{"compound": "SiGeAs2O", "space_group": "P21", "method": "SevenNet-l3i5 (machine-learned potential)", "remark": "doubtful: it relaxed to a cell whose proportions differ from the given one's by over 8%", "volume [Å³/atom]": 21.1}
{"compound": "SnSe2", "system": "sheet", "method": "HSE", "IP [eV]": 6.49}